Q: What does r²SCAN give for the (100) surface of LaPdSn2 (Cmcm) (4.5 Å film)?
A: The N(E) within ~0.2 eV of EF is 0.740 states/eV per atom.